Calculated properties

| Formula | Symmetry | Case | Theory | Remark | Substitution energy [eV] |
|---|---|---|---|---|---|
| intermetallic Fe15Ni | #221 | Co on the Fe site (Co_Fe) (site 4 of 4), on 1 of 30 sublattice sites | r²SCAN | - | -0.41 |
| Pb7STe6 | #12 | Na on the Pb site (Na_Pb) (site 4 of 4), on 1 of 21 sublattice sites | PET-MAD-S 1.6 (machine-learned potential) | - | -1.22 |
| gallium aluminum arsenide Ga3AlAs4 | #160 | Pb on the Al site (Pb_Al) (site 2 of 2), on 1 of 6 sublattice sites | DFT-LDA | doubtful: it includes the strain energy of another functional's geometry | 2.05 |
| calcium titanium palladium antimonide Ca2TiPd3Sb4 | #21 | P on the Sb site (P_Sb) (site 1 of 3), on 1 of 12 sublattice sites | r²SCAN | doubtful: it includes the strain energy of another functional's geometry | 0.10 |
| intermetallic Nb3Au2 | #139 | Sn on the Au site (Sn_Au), on 1 of 10 sublattice sites | vdW-DF-cx | doubtful: it includes the strain energy of another functional's geometry | 0.21 |
| intermetallic Hf3Fe2Ni | #123 | Co on the Ni site (Co_Ni), on 1 of 4 sublattice sites | r2SCAN+rVV10 | - | 0.21 |
| intermetallic Ir2Ni5Ga | #69 | Ge on the Ga site (Ge_Ga), on 1 of 4 sublattice sites | GGA-PBEsol | - | 0.19 |
| FeAl3Si2 | Pbcn | Mo substituting for Fe, 1 in 4 | WC | doubtful: it includes the strain energy of another functional's geometry | 1.40 |
| double perovskite Ba2InTaO6 | - | Sc on the Ba site (Sc_Ba), on 1 of 8 sublattice sites | SevenNet-l3i5+D3(BJ) (machine-learned potential) | - | 1.54 |
| intermetallic MgRh2Pt | #123 | Cd on the Mg site (Cd_Mg), on 1 of 8 sublattice sites | MACE-MPA-0 (machine-learned potential) | - | 1.42 |
| intermetallic Ti6MoFe | #139 | Ta on the Mo site (Ta_Mo), on 1 of 4 sublattice sites | PET-MAD-S 1.6 (machine-learned potential) | - | 1.14 |
| Fe2AlB2 MAB phase | - | Ni on the Fe site (Ni_Fe), on 1 of 10 sublattice sites | optB88-vdW | doubtful: it includes the strain energy of another functional's geometry | 0.46 |
| lanthanum palladium selenide LaPd4Se2 | #136 | Te on the Se site (Te_Se), on 1 of 8 sublattice sites | optB88-vdW | doubtful: it includes the strain energy of another functional's geometry | 0.14 |
| cinnabar-type HgTe | - | Bi on the Hg site (Bi_Hg), on 1 of 12 sublattice sites | GGA-PBEsol | - | 0.34 |
| tantalum silicide TaSi2 | #151 | Mn on the Ta site (Mn_Ta), on 1 of 9 sublattice sites | r2SCAN+rVV10 | doubtful: it includes the strain energy of another functional's geometry | 1.65 |
| barium tin oxide BaSn2O3 | #29 | As on the O site (As_O) (site 2 of 3), on 1 of 12 sublattice sites | PBEsol+D3(BJ) | doubtful: it includes the strain energy of another functional's geometry | 4.80 |